Calculated properties

Compound & Symmetry & Functional & Result & measured \\
\hline
ScCuZn$_{11}$ & C2/m & r²SCAN & color coordinate L* 82; color coordinate a* 2; colour coordinate b* -3; chroma in the CIE L*a*b* colour space 4 & - \\
La$_2$PdCu$_3$Sn$_4$ & P$\bar{4}$m2 & r²SCAN & ΔH$_f$ -0.58 eV/atom & - \\
V$_2$Mo$_8$Al & C2/m & r²SCAN & atomic volume 15.1 Å³/atom & - \\
cubic ReO3 & Pm-3m & r²SCAN & elastic stiffness constant C$_{11}$ 684 GPa; elastic stiffness constant C$_{12}$ 58.7 GPa; elastic stiffness constant C$_{44}$ 75.0 GPa & C11 570 GPa (ReO3 type, single crystal, 303 K, free vibration resonance), C12 7 GPa (ReO3 type, single crystal, 303 K, free vibration resonance), C44 68 GPa (ReO3 type, single crystal, 303 K, free vibration resonance) \\
Ag$_2$TiTe$_3$O$_{12}$ & C2/m & r²SCAN & average QTAIM atomic volume of Ag 22.9 Å³; average QTAIM atomic volume of Ti 6.7 Å³; average QTAIM atomic volume of Te 8.4 Å³; average QTAIM atomic volume of O 13.9 Å³ & - \\
BaIr2B2 & I4/mmm & r²SCAN & real part of the relative permittivity at 633 nm 6.7; imaginary permittivity ε″ at 633 nm 8.9 & - \\
Ti2InAl & Pmmn & r²SCAN & net magnetic moment μ 0.00 μ_B/atom & - \\
KCrAlH$_6$ & P$\bar{6}$m2 & r²SCAN & electron eff. mass (ab plane) 0.38 mₑ & - \\
ScNi$_6$Si$_6$ & P6/mmm & r²SCAN & C$_{abs}$/V of a small sphere in water (400–700 nm) 13 μm²/μm³; C$_{abs}$/V of a small sphere in water (700–1350 nm) 6.1 μm²/μm³ & - \\
La$_2$ScAg$_3$Sn$_4$ & P$\bar{4}$m2 & r²SCAN & Im ε$_{inter}$ at ħω = 0.5 eV 31; Im ε$_{inter}$ at ħω = 0.75 eV 25; Im ε$_{inter}$ at ħω = 1 eV 24; Im ε$_{inter}$ at ħω = 1.25 eV 27; Im ε$_{inter}$ at ħω = 1.5 eV 22; Im ε$_{inter}$ at ħω = 2 eV 22 & - \\
FeRuPt$_{14}$ & Amm2 & r²SCAN & mean net atomic charge of Fe from Bader analysis 1.01 e; mean net atomic charge of Ru from Bader analysis 0.41 e; mean net atomic charge of Pt from Bader analysis -0.10 e & - \\
LaAu$_5$Ga$_2$ & Immm & r²SCAN & Im ε$_{inter}$ at ħω = 0.5 eV 72; Im ε$_{inter}$ at ħω = 0.75 eV 61; Im ε$_{inter}$ at ħω = 1 eV 49; Im ε$_{inter}$ at ħω = 1.25 eV 33; Im ε$_{inter}$ at ħω = 1.5 eV 26; Im ε$_{inter}$ at ħω = 2 eV 16 & - \\
SrVO$_3$ & P4/mbm & r²SCAN+U & electron eff. mass (ab plane) 0.53 mₑ & - \\
K$_3$Na$_3$SnI$_8$ & R$\bar{3}$m & r²SCAN+rVV10 & V$_{zz}$(K) -0.63 ×10²¹ V/m²; K quadrupolar asymmetry parameter η$_Q$ 0.17; absolute value of eQV_zz/h at the potassium nucleus 0.921 MHz; maximum potassium nuclear quadrupole resonance (NQR) frequency 0.463 MHz; V$_{zz}$(Na) 0.068 ×10²¹ V/m²; Na quadrupolar asymmetry parameter η$_Q$ 0.04 & - \\
LaPtCuGe2 & P4/nmm & r²SCAN & resistivity × MFP, worst axis 22.9 ×10⁻¹⁶ Ω m² & - \\
Y$_2$Cu$_2$GeSi & P$\bar{6}$m2 & r²SCAN & Y 4d partial density of states at the Fermi level per eV per Y atom 0.69; Cu 3d partial density of states at the Fermi level per eV per Cu atom 0.068; Ge 4s partial density of states at the Fermi level per eV per Ge atom 0.004; Ge 4p partial density of states at the Fermi level per eV per Ge atom 0.15; Si 3p partial density of states at the Fermi level per eV per Si atom 0.13 & - \\